Calculated properties

orthorhombic NiWZr (Imma, orthorhombic), spin polarization neglected | r2SCAN meta-GGA | density of states within about 0.4 eV of the Fermi level: 1.144 states/eV per atom | energy relative to the ferromagnetic start: 34.54 meV per Ni atom
Mg5Cd2O7 (I4/mmm), +3% biaxial strain in the (001) plane | PET-MAD-S 1.6 (machine-learned potential) | energy relative to the unstrained cell: 15.31 meV/atom | mean in-plane stress, positive in tension: 7.029 GPa
trigonal InN2Sc (P3m1, trigonal), with the lattice vectors of InGaN2 | HSE06 hybrid DFT | calculated smallest direct gap: 2.778 eV
Mn2Au3Ni3 (P-4m2), on the lattice of Mn2Pd3Ni3 | DFT-LDA | magnetic moment: 1.13 μB/atom